Within PBEsol+SOC, FeGe3Rh4 (space group P4/mmm) is found to have a density of states within about 0.2 eV of the Fermi energy of 0.901 states/eV per atom, a largest local magnetic moment (spin contribution) of 2.986 μB and a magnitude of the largest atomic orbital magnetic moment of 0.063 μB.